{"compound": "Tl2UCl5", "space_group": "Pnma", "method": "r²SCAN+rVV10", "density [g/cm³]": 6.12, "energy above competing phases [meV/atom]": -23, "cohesive energy [eV/atom]": 3.97}
{"compound": "Cs3CaSn2Br9", "space_group": "Pnma", "system": "H in an interstitial position", "method": "r²SCAN+rVV10, against HSE06's band edges", "defect's deepest level, from the nearer band edge [eV]": 1.38, "defect's donor level, below the conduction-band bottom [eV]": 2.06, "defect's acceptor level, above the valence-band top [eV]": 1.38}
{"compound": "LiNiAu6", "space_group": "P4/mmm", "method": "r²SCAN", "net magnetic moment [μB per atom]": 0.00}
{"compound": "SrMgBe4As4", "space_group": "P-3m1", "method": "HSE", "calculated least direct gap [eV]": 1.71, "calculated band gap with spin-orbit coupling [eV]": 0.86}
{"compound": "Ba2HgSe2", "space_group": "P4/nmm", "method": "r²SCAN+rVV10", "net magnetic moment [μB per atom]": 0.00}
{"compound": "B3C2N5", "space_group": "P3m1", "method": "r²SCAN+rVV10", "density [g/cm³]": 3.38, "energy above competing phases [meV/atom]": 346, "cohesive energy [eV/atom]": 6.34}
{"compound": "Li2PbTeO6", "space_group": "Pnn2", "method": "HSE", "calculated least direct gap [eV]": 2.71, "calculated band gap with spin-orbit coupling [eV]": 2.70}
{"compound": "Nd(HF)(BF4)2F", "space_group": "P21/m", "method": "HSE", "remark": "4f levels left out", "calculated least direct gap [eV]": 10.08, "calculated band gap with spin-orbit coupling [eV]": 10.05}
{"compound": "Cs4NaSnWO3F9", "space_group": "R3m", "method": "r²SCAN", "bulk modulus [GPa]": 23}
{"compound": "NbV9O10", "space_group": "I41/a", "method": "r²SCAN+U", "largest atomic moment [μB]": 2.16, "magnetisation [T]": 0.00}
{"compound": "K7La5H2O10", "space_group": "C2/m", "method": "r²SCAN", "formation energy [eV per atom]": -2.40}
{"compound": "Tl5Cu4Sc10Se4S16", "space_group": "P2/m", "method": "r²SCAN+rVV10", "formation energy [eV per atom]": -1.53}
{"compound": "Sn9As6OS2", "space_group": "P1", "method": "r²SCAN", "density [g/cm³]": 5.70, "cohesive energy [eV/atom]": 3.28, "states at Fermi level [per eV per atom]": 0.186}
{"compound": "RbNi14Cu7Zn5Te2", "space_group": "P4mm", "method": "r²SCAN", "remark": "the magnetic order is undecided", "largest atomic moment [μB]": 0.75, "magnetisation [T]": 0.13, "size of the spin polarisation at Fermi level [%]": 31, "lead of parallel spins over the best other order [meV per magnetic atom]": 0.0}
{"compound": "Nb2Mo3O14", "space_group": "Cm", "method": "HSE", "calculated band gap [eV]": 3.12}
{"compound": "Zr3Zn3O", "space_group": "Fd-3m", "system": "He in an interstitial position", "method": "r²SCAN", "remark": "in a cell of 28 atoms", "binding energy of one added He atom [eV]": -2.69, "volume that one added He atom takes up [Å³]": 8.9}
{"compound": "Cs3Al3Sb4", "space_group": "P21/c", "method": "r²SCAN", "shear modulus [GPa]": 11, "Young's modulus [GPa]": 28}
{"compound": "W31N48", "space_group": "P-31m", "method": "BEEF-vdW", "net magnetic moment [μB per atom]": 0.00}
{"compound": "LiSrCdAsS", "space_group": "P-3m1", "method": "r²SCAN+rVV10", "volume [Å³ per atom]": 23.1}
{"compound": "BeSnP2", "space_group": "I-42d", "method": "the study of doping limits (r²SCAN, against HSE06's band edges)", "p-type doping limit above the valence-band top [eV]": -0.07, "n-type doping limit below the conduction-band bottom [eV]": -0.02}
{"compound": "Y3Co", "space_group": "Pnma", "system": "interstitial H", "method": "r²SCAN", "binding energy of one added H atom [eV]": 0.99, "volume that one added H atom takes up [Å³]": 4.7, "change of the cell's net moment with one H atom added [μB]": 0.08}
{"compound": "Li4Rh4Pd4Pt4Ge3Si3", "space_group": "C2/m", "method": "r²SCAN+rVV10", "density [g/cm³]": 10.90, "energy above competing phases [meV/atom]": 45, "cohesive energy [eV/atom]": 5.15, "states at Fermi level [per eV per atom]": 0.26}
{"compound": "BaSc8As4Se6", "space_group": "P2/m", "method": "GGA-PBEsol", "surface energy of the lowest termination of the easiest face [J/m²]": 0.47, "work function of the lowest termination of the easiest face [eV]": 1.19}
{"compound": "Zr2SnO5", "space_group": "P21", "method": "r²SCAN", "shear modulus [GPa]": 60, "Young's modulus [GPa]": 149}
{"compound": "LiSrYMg3N4", "space_group": "C2/m", "method": "r²SCAN", "volume [Å³ per atom]": 13.2}
{"compound": "Ba5V5O14", "space_group": "P-3m1", "method": "r²SCAN+U", "remark": "the magnetic order is undecided", "largest atomic moment [μB]": 1.81, "magnetisation [T]": 0.23, "lead of parallel spins over the best other order [meV per magnetic atom]": 0.0}
{"compound": "La5Si3", "space_group": "I4/mcm", "system": "(101) facet", "method": "r²SCAN", "surface energy [J/m²]": 0.90}
{"compound": "Ba4Ni4MoO3(PO4)(P2O7)3", "space_group": "P1", "method": "r²SCAN+U", "remark": "the magnetic order is undecided", "largest atomic moment [μB]": 1.71, "magnetisation [T]": 0.02, "lead of parallel spins over the best other order [meV per magnetic atom]": -15}
{"compound": "YZrF7", "space_group": "P21", "system": "(001) facet", "method": "r²SCAN", "adsorption energy of CO by the try's functional [eV]": -0.32}
{"compound": "AgHf3Ti6S18", "space_group": "P-3m1", "method": "r²SCAN", "formation energy [eV per atom]": -1.53}
{"compound": "Sn3Ta7O20", "space_group": "Cc", "method": "r²SCAN", "energy above competing phases [meV/atom]": 67, "states at Fermi level [per eV per atom]": 0.17}
{"compound": "CuAg5", "space_group": "P4/nmm", "method": "r²SCAN", "net magnetic moment [μB per atom]": 0.00}